Formula, Symmetry, Case, Method, Remark, Wavenumber of the most intense infrared band in the 150–245 cm⁻¹ region [1/cm]
orthorhombic Li5Cu2Fe5O12, "Imm2, no. 44", window: 150 245, r2SCAN+U+rVV10, with a line 93% as strong at 203 cm⁻¹, 231